DFT results

| formula | space group | system | theory | result |
|---|---|---|---|---|
| HfZr5N6 | P-6m2 | Sc substituting for Zr (site 1 of 3), 1 in 20 | DFT-HSE06 | density of states N(E) averaged over approximately E_F ± 0.4 eV 0.201 states/eV per atom |
| USi3 | No. 221 | Hf at the U position, 12.5% Hf-doped | DFT-r2SCAN | density of states N(E) averaged over approximately E_F ± 0.4 eV 0.682 states/eV per atom |
| Pt6Sr2BSb | No. 166 | Al at the B position, site fraction 1/4 | r2SCAN+SOC | density of states N(E) averaged over approximately E_F ± 0.4 eV 0.417 states/eV per atom |
| FePt2Ni | P4/mmm | Mn substituting for Fe, 1 in 8 | DFT-r2SCAN | density of states N(E) averaged over approximately E_F ± 0.4 eV 0.590 states/eV per atom; spin polarization around the Fermi energy -51.10 %; net magnetic moment of the simulation cell (spin only) 41.44 μB; maximum site-projected spin moment 4.064 μB |
| Pt3Co2 | No. 139 | - | DFT-PBEsol | density of states N(E) averaged over approximately E_F ± 0.4 eV 1.091 states/eV per atom; spin polarization around the Fermi energy -47.60 %; maximum site-projected spin moment 1.950 μB |
| VNbO4 | P-421m | H substituting for O (next to 2 Nb and 1 V), 6.25% H | DFT-PBEsol | density of states N(E) averaged over approximately E_F ± 0.4 eV 0.389 states/eV per atom; spin polarization around the Fermi energy 53.65 %; net magnetic moment of the simulation cell (spin only) 8.995 μB; maximum site-projected spin moment 1.806 μB |
| CoIrMn6 | No. 187 | - | DFT-HSE06 | density of states N(E) averaged over approximately E_F ± 0.4 eV 0.767 states/eV per atom |
| Pd4Cu5 | Immm | neutral Pd vacancy, 27-atom cell | DFT-r2SCAN | density of states N(E) averaged over approximately E_F ± 0.4 eV 0.519 states/eV per atom |